crystal, space group, theory, calculated VBM–CBM gap [eV]
V3CAs, Cmcm, r²SCAN, 0.0